| crystal | symmetry | theory | remark | energy of mixing from Ta3Se2 and V3Se2 in the I4/mmm structure [meV/atom] |
|---|---|---|---|---|
| Ta5VSe4 | Cmmm, #65 | HISS | doubtful: it includes the strain energy of another functional's geometry | -30.92 |
| Ta3V3Se4 | Amm2, #38 | r2SCAN | doubtful: it includes the strain energy of another functional's geometry | 19.46 |